With LAK on r2SCAN geometries, we obtain for an O atom (bonded to 4 In at 2.09 to 2.25 Å) in amorphous In-Ga-O with In:Ga = 3:1 (melt-quench model no. 2, without defects) (remark: such values missed their lab check; a learned potential made the glass) a quadrupole coupling C_Q of ¹⁷O of -2.51 MHz.
With RPBE on r2SCAN geometries, we obtain for Pd on Ta's site in amorphous Ru50Ta50 (mean over sites) (remark: not checked against measurements; a learned potential made the glass; only 2 sites gave a value; sites were chosen for an easy hop of the host's atom) a binding energy to a neighbouring Ta vacancy (positive if they attract) of 0.04 eV and a barrier to hop into a neighbouring Ta vacancy of 0.99 eV.